Computed values

formula & system & functional & calculated Eg [eV] \\
\hline
α-Ge & external pressure of 2 GPa & DFT-PBEsol & 0.17 \\